Ti5In4Al (P4/mmm) | HSEsol | calculated band gap 0.00 eV
CsRbBr2F2 (#63) | RS-DDH | calculated band gap 5.60 eV
La2IrPd (Fm-3m), (110) surface, 7.6 Å film | SOGGA | calculated band gap 0.00 eV
Ba2YS3, (10-10)-oriented film, thickness ≈ 14 Å, indices referred to the ordered cell | HSE06 hybrid DFT | calculated band gap 0.00 eV
PtPdAgB (#160) | BLYP | calculated band gap 0.00 eV
CoNi2InSb (#187) | HSE06 hybrid DFT | calculated band gap 0.00 eV
YHOSe (P21/m), (100) surface, 10.3 Å film | HISS | calculated band gap 3.61 eV
Ga2Al3As3Sb2 (#119), (100) facet, 6.2 Å thick film | r2SCAN meta-GGA | calculated band gap 0.15 eV
Sr2CaMg3 (#123), (110) facet, 8.6 Å thick film | HSEsol | calculated band gap 0.00 eV
Ga4SiGeSe2 (#82) | evGW0@PBEsol | calculated band gap 1.53 eV
Ti3C (Immm) | HSE06 hybrid DFT | calculated band gap 0.00 eV
In2Ga2N3As (R3m), (11-20) surface, 3.5 Å film | HSE06 hybrid DFT | calculated band gap 2.61 eV